Calculated properties

crystal & symmetry & experiment & functional & remark & result \\
\hline
cubic FeSi(100)/hexagonal MgTe(10-10) interface & - & - & r²SCAN+rVV10 & - & work of separation W_sep 1.10 J/m2; shortest interfacial contact distance 2.56 Å; interfacial dipole shift -0.496 eV \\
film of IrPt on a-HfSiO4 & - & - & r²SCAN with HSE06 band edges & a learned potential made the glass; doubtful & ΦBp 3.44 eV \\
P63mc GaN(11-20) on Fm-3m HfO2(110), fit 3 & - & the interface of GaN with HfO2: valence band offset 0.5 eV (GaN's edge is the higher, ALD film, XPS), conduction band offset 2.5 eV (HfO2's edge is the higher, plasma oxidation of Hf, XPS) & r²SCAN+rVV10 with HSE06 band edges & - & Ev(GaN) - Ev(HfO2) 1.56 eV; Ec(GaN) - Ec(HfO2) -0.675 eV \\
P3121 BeF2(10-10) on P41212 SiO2(100) & - & - & r²SCAN+rVV10 & - & shortest interfacial contact distance 1.53 Å \\
Hf3ZnN & Pm-3m & - & r²SCAN & - & incompressibility 164 GPa \\
P42/mnm IrO2(100) on C2/m Ta2Te3(20-1), fit 2 & - & - & r²SCAN+rVV10 & - & work of separation W_sep 0.466 J/m2; shortest interfacial contact distance 2.20 Å; work function difference (IrO2 minus Ta2Te3) 1.31 eV \\
P6/mmm YCu5(0001) on F-43m GaSb(111)A & - & - & r²SCAN+rVV10 & - & shortest interfacial contact distance 2.44 Å; interfacial dipole shift 0.298 eV \\
Nb3N2 & Pbcn, no. 60 & - & r²SCAN+rVV10 & - & shear elastic modulus 106 GPa; Young modulus 282 GPa \\
Ti(0001) coating on MgF2(110) & - & - & r²SCAN+rVV10 & - & interfacial separation 1.85 Å \\
tetragonal CaMoO4(001)/orthorhombic ZnGeN2(010) interface & - & - & r²SCAN+rVV10 & - & work of separation W_sep 1.70 J/m2; shortest interfacial contact distance 1.81 Å; interfacial dipole shift -0.142 eV \\
Au3Ca on amorphous Al2O3 & - & - & r²SCAN & a learned potential made the glass; this method failed a lab check: effective work function on HfO₂ & Φm,eff 3.88 eV \\
Ta2N3F & Amm2, no. 38 & - & r²SCAN & - & formation energy -1.66 eV per atom \\